First-principles data

1. trigonal ReTi₂ in #164, partner: Ag(111): r²SCAN work of adhesion to Ag(111) by r2SCAN 2.56 J/m², wetting ratio with Ag(111) by r2SCAN 1.41, energy of the interface with Ag(111) by r2SCAN 0.87 J/m²